Mn5Pb2Al (I4/mmm, no. 139); HSE03 (remark: doubtful: it relaxed to a cell whose proportions differ from the given one's by over 8%); polycrystalline shear wave velocity: 1.479 km/s; ΘD (elastic): 181.7 K
Al8As7Sb (R3); r2SCAN; electron band mass: 0.08 m0